First-principles data

According to LDA, BaIn₂Pt₂ (I4/mmm) (at 3 GPa) has an electronic density of states near the Fermi level (within about 0.2 eV) of 0.574 states/eV per atom.

At the r²SCAN level, Li₃N (Pm3̄m) (+3% [001] uniaxial strain, lateral dimensions fixed) shows an elastic strain energy of 3.522 meV atom⁻¹ and a longitudinal stress in uniaxial tension (+) or compression (−) of 3.361 GPa.

At the vdW-DF-cx level, Cd2Ge2AsP3 (C2) (+2% uniaxial strain along [100], other dimensions held) shows an elastic strain energy of 3.129 meV atom⁻¹ and a longitudinal stress in uniaxial tension (+) or compression (−) of 2.083 GPa.

At the PET-MAD-S 1.6 (machine-learned potential) level, CsAgTe (P-6m2) shows a single-crystal elastic constant C44 of 10.68 GPa, a ν_VRH of 0.268, a polycrystalline P-wave velocity of 2.907 km/s, a transverse elastic wave velocity in the polycrystal of 1.638 km/s and a θD^el of 161.7 K.

At the r²SCAN level, Al₂GaIn₂Sb₅ (I4̄m2) (remark: doubtful) shows an εs of 15.

According to GGA-PBEsol, Al₃C₂GaO₂ (Fmm2) (remark: doubtful) has an εs of 13.

According to GGA-PBEsol, AuCa₂ (Cmce) (-1% uniaxial deformation along [100]) has an electronic density of states near the Fermi level (within about 0.2 eV) of 0.786 states/eV per atom, an elastic strain energy of 0.300 meV atom⁻¹ and a longitudinal stress in uniaxial tension (+) or compression (−) of -0.143 GPa.

According to HISS, Cr₂MoRh₉ (P3̄m1) has a magnetic moment of 0.4 μ_B/atom.

According to BEEF-vdW, Cu₃GeLa (Cm) has a cell volume per atom of 18 A^3/atom.

According to LDA, InKO₂ (P6₃/mmc) has an εs of 10.

According to SevenNet-0 (machine-learned potential), Co₂DyTi₂ (I4/mmm) (-0.75% uniaxial deformation along [100]) (remark: doubtful: it relaxed to a cell whose proportions differ from the given one's by over 8%) has a cell volume per atom of 17 A^3/atom.

At the vdW-DF-cx level, YScSe2O6F2 (Pm) shows a theoretical minimum direct energy gap of 3.816 eV.

At the PBEsol+D3(BJ) level, Ga2AlAs3 (I-4m2) (+2% biaxial strain in the (001) plane) shows a cell volume per atom of 23 A^3/atom.

According to HSE12s, AgBO₂ (I4̄2d) has a theoretical minimum direct energy gap of 3.708 eV.

At the r²SCAN level, Cd₂OSe (P3m1) (at 1 GPa) (remark: without LO-TO splitting) shows a top zone-centre optical mode of 418 1/cm.

According to LAK, Pb₃S₂Se₄Sn₃ (P3̄m1) (+2.25% uniaxial deformation along [11̄00]) (remark: doubtful: the gap is so narrow that the bands may be crossed or inverted) has a theoretical minimum direct energy gap of 0.278 eV.